DFT results

formula & system & method & remark & result \\
\hline
Co diffusion along the Σ19 (331)[1-10] symmetric tilt grain boundary in fcc Cu & - & RPBE & the same calculation in r2SCAN missed its lab check & E_segr vs the solute in its ground-state site in bulk Cu (<0 = bound) 0.00 eV \\
CH2OH(ads) on Ru(0001) precovered with cyclopentadienyl (Cp) groups at 1.3 per nm² & surface cell area 1.59 nm² & RPBE//rev-vdW-DF2 & the same calculation in rev-vdW-DF2 missed its lab check on clean surfaces & formation energy referenced to gas-phase CH4, H2O and H2 1.82 eV \\
reaction in which H2SO5 oxidises the Ge–Ge bond of the germanium model fragment GeH2(OH)-GeH3 in an aqueous medium & 3 additional explicit water molecules, 1 M preassociated etchant, stepwise oxidation & r2SCAN-D4/SMD//B3LYP-D4 & this method missed its lab check; B3LYP-D4 and ωB97M-V disagree, so the saddle may be misplaced; ωB97M-V's barriers for Ge and SiGe are far above those from measured etch rates & Gibbs energy of activation at 25 °C taken as the largest increase from the reactants or any preceding minimum 59.1 kJ/mol; log10 of the Eyring rate constant per bond (s⁻¹) at 25 °C and 1 M preassociated etchant 2.4 \\
α-cristobalite SiO2(101) with 4.9 single silanols per nm² & band of the O-H stretch of weakly hydrogen-bonded OH bonded to Si (2 modes per cell) at the reacting site before the step O-HfCl3* + N2H4 → O-HfCl2(NHNH2)* + HCl (earlier: HfCl4 binds at O-H and loses Cl as HCl), 1.6 nm² cell & PBEsol & such values missed their lab check in r2SCAN+rVV10 & intensity-weighted band center in the harmonic approximation 3598 cm^-1 \\